Simulation summary

1. OH-terminated α-cristobalite SiO<sub>2</sub>(101) bearing 4.9 single Si–OH groups per square nanometer, O atom (in C9H23HfN2O; bonded to C and Hf; accepting an H bond from O) of the adsorbed product of the step O-Hf(NEtMe)3* + iPrOH → O-Hf(NEtMe)2(OiPr)* + HNEtMe (earlier: Hf(NEtMe)4 binds at O-H and loses NEtMe as HNEtMe), θ = 0.61 nm⁻²: HSE06 ΔSCF on r²SCAN+rVV10 geometries (remark: its lab check passed, but had no case like this; the product may have lower forms) O 1s core ionization energy (relative to the vacuum level of the surface with no adsorbate, calibrated using one experimental peak) 536.49 eV, ΔE<sub>B</sub>(O 1s) relative to the substrate line -1.46 eV
2. Ru(0001) fully covered with fcc-site H, O atom (bonded to 3 Ru of the surface; accepting an H bond from O) of reacted O3 (split into H2O2 (with H2 from the slab, on Ru) and O (on Ru)), θ = 0.99 nm⁻²: RPBE ΔSCF on r²SCAN+rVV10 geometries (remark: other products may be lower) O 1s core-electron binding energy (CEBE) from E<sub>F</sub> on a scale anchored to one measured line 529.94 eV